compound & symmetry & theory & dimensionless electron–phonon coupling (EPC) strength λ & relative contribution of the three lowest phonon branches to λ [%] & T$_c$ [K] & anisotropic T$_c$ [K] & phonon-enhanced Sommerfeld coefficient [mJ/(K² mol of formula units)] & total density of states at E$_F$ (spin up + spin down) [per eV per atom] \\
\hline
Zn$_2$PtRh & Fm$\bar{3}$m & DFT (r2SCAN) & 0.10 & 49 & 0.00 & 0.00 & 3.1 & 0.30 \\